Simulation summary

formula & symmetry & system & functional & remark & result \\
\hline
TiAl & P4/mmm & slip by 1/6[11-2] on (111), under 2% tensile biaxial strain in the plane & r2SCAN & not checked against measurements & peak restoring shear stress from the GSFE curve, normal-only relaxation 5.58 GPa \\
AlIr & Pm-3m, No. 221 & 1/2[11-1](112) slip & r2SCAN & not checked against measurements & peak restoring shear stress from the GSFE curve, normal-only relaxation 14.88 GPa; γ-surface energy at the full slip vector, atoms relaxed only perpendicular to the slip plane 1685 mJ/m² \\
rhodium aluminide & Pm-3m, No. 221 & 1/2[1-11](110) slip, under 3% tensile strain along the plane's normal, counting the work against that constant stress & r2SCAN & not checked against measurements & peak restoring shear stress from the GSFE curve, normal-only relaxation 9.91 GPa; γ-surface energy at the full slip vector, atoms relaxed only perpendicular to the slip plane 979 mJ/m² \\